When rhombohedral SrNiBr6 (R-3m) (on the lattice of RaNiBr6) is calculated with MVS, the density of states within about 0.2 eV of the Fermi level is 0.438 states/eV per atom.
When YFeSi (P4/nmm) is calculated with revTPSS, the density of states within about 0.2 eV of the Fermi level is 0.810 states/eV per atom.
When Nb3Mo4Cu (I4/mmm) is calculated with PBEsol, the density of states within about 0.2 eV of the Fermi level is 0.904 states/eV per atom, the shear modulus (Hill average) is 62.57 GPa, the Young's modulus (Hill average) is 171.5 GPa, the elastic constant C11 is 317.7 GPa, the elastic constant C12 is 171.2 GPa and the elastic constant C13 is 174.9 GPa.
When tetragonal CoAgSn4 (P4/mmm) is calculated with r2SCAN, the density of states within about 0.2 eV of the Fermi level is 0.545 states/eV per atom, the Drude plasma energy (mean over directions) is 5.060 eV, the Drude plasma energy (in the basal plane) is 5.074 eV, the Drude plasma energy (along c) is 5.031 eV, the resistivity times mean free path, ρλ (mean over directions) is 13.56 10⁻¹⁶ Ω m² and the resistivity times mean free path, ρλ (in the basal plane) is 14.56 10⁻¹⁶ Ω m².
We ran LDA (VWN) on B19 MoPt (+2.4% shear strain between [010] and [001]) and found that its density of states within about 0.2 eV of the Fermi level is 0.749 states/eV per atom and its mean Fermi velocity is 3.672 10⁵ m/s.
We ran WC on orthorhombic TaNb2 (Cmmm) and found that its density of states within about 0.2 eV of the Fermi level is 1.482 states/eV per atom.
We ran WC on rhombohedral Co2NiSn2 (R3m) and found that its density of states within about 0.2 eV of the Fermi level is 0.715 states/eV per atom.
When tetragonal NiAuSn (I4/mmm) (+0.75% uniaxial strain along [100]) is calculated with rev-vdW-DF2, the density of states within about 0.2 eV of the Fermi level is 0.668 states/eV per atom.
We ran r2SCAN+SOC on hexagonal ZrNbSiC (P63mc) (on the lattice of ZrNbAlC) and found that its density of states within about 0.2 eV of the Fermi level is 0.375 states/eV per atom.
When tetragonal Sb4AlNAs4 (I-4) (on the lattice of Sb4GaNAs4) is calculated with PBEsol, the density of states within about 0.2 eV of the Fermi level is 0.212 states/eV per atom.
When tetragonal NbNi2Cu (P4/mmm) (on the lattice of NbIr2Cu) is calculated with TPSS, the density of states within about 0.2 eV of the Fermi level is 1.502 states/eV per atom, the mean Fermi velocity is 1.656 10⁵ m/s, the spin polarisation near the Fermi level is 50.17 % and the largest spin moment on one atom is 0.501 μB.
We ran optB86b-vdW on tetragonal Cd3Pt4In (I4/mmm) and found that its density of states within about 0.2 eV of the Fermi level is 0.263 states/eV per atom.
When tetragonal IrCuMg4 (P4/mmm) (on the lattice of IrCuIn4) is calculated with BLYP, the density of states within about 0.2 eV of the Fermi level is 0.367 states/eV per atom.
We ran PBEsol on orthorhombic RuPdInGa (Pmmm) and found that its density of states within about 0.2 eV of the Fermi level is 0.393 states/eV per atom, its mean Fermi velocity is 5.350 10⁵ m/s, its shear modulus (Hill average) is 58.85 GPa, its Young's modulus (Hill average) is 158.9 GPa, its Drude plasma energy (mean over directions) is 4.879 eV and its resistivity times mean free path, ρλ (mean over directions) is 13.88 10⁻¹⁶ Ω m².
When tetragonal Hf5Co (P4/mmm) is calculated with r2SCAN+rVV10, the density of states within about 0.2 eV of the Fermi level is 1.005 states/eV per atom.
We ran PBEsol on trigonal GaB2Sb3 (P3m1) and found that its density of states within about 0.2 eV of the Fermi level is 0.133 states/eV per atom, its shear modulus (Hill average) is 44.81 GPa, its Young's modulus (Hill average) is 112.8 GPa, its elastic constant C11 is 136.2 GPa, its elastic constant C12 is 38.17 GPa and its elastic constant C13 is 46.01 GPa.
When orthorhombic Ag2ZnIn (Cmmm) is calculated with r2SCAN, the density of states within about 0.2 eV of the Fermi level is 0.256 states/eV per atom and the mean Fermi velocity is 11.30 10⁵ m/s.
When rhombohedral Pb2ZnSnTe4 (R-3m) (on the lattice of Pb2CdSnTe4) is calculated with PBEsol, the density of states within about 0.2 eV of the Fermi level is 0.065 states/eV per atom.
When tetragonal Au4GeBi2S (I-42m) (on the lattice of In4GeBi2S) is calculated with HISS, the density of states within about 0.2 eV of the Fermi level is 0.571 states/eV per atom.
We ran HSE06 on TaZnAl2 (I-4m2) and found that its density of states within about 0.2 eV of the Fermi level is 0.266 states/eV per atom and its mean Fermi velocity is 6.890 10⁵ m/s.
When tetragonal Ir2CoNi (I-4m2) is calculated with r2SCAN+rVV10 (remark: doubtful: a missing or small moment may come from starting with too little spin, or none), the density of states within about 0.2 eV of the Fermi level is 1.118 states/eV per atom and the mean Fermi velocity is 3.465 10⁵ m/s.
We ran HSE06 on orthorhombic La3Bi2Te (Immm) and found that its density of states within about 0.2 eV of the Fermi level is 0.290 states/eV per atom.
When trigonal MoPtS2Te2 (P3m1) is calculated with rVV10, the density of states within about 0.2 eV of the Fermi level is 0.549 states/eV per atom, the spin polarisation near the Fermi level is 63.40 % and the largest spin moment on one atom is 1.917 μB.
We ran HSE06 on WC-type ZrSe (P-6m2) and found that its density of states within about 0.2 eV of the Fermi level is 0.070 states/eV per atom.